Cu4GeS4 (P21/c): calculated and measured properties

### Density
| source | value | notes |
|---|---|---|
| HSE06 | 4.64 g/cm³ | calculated |
| r2SCAN+rVV10 | 4.91 g/cm³ | calculated |
| r2SCAN | 4.83 g/cm³ | calculated |
| measured | 4.789 g/cm³ | single crystal, calculated from X-ray cell |